Calculated properties

1. m-hafnium oxide, Y–W complex (Y$_{Hf}$–W$_{Hf}$), charge 0, spin 1/2, about C1 symmetry, nucleus: O with 1 W at 1.93 Å and 2 Hf at 2.16 to 2.17 Å, 1.93 Å from the atom with the most spin: r2SCAN on HSE06 geometries (remark: the sign means little, as η is near 1) ¹⁷O quadrupole coupling constant -2.40 MHz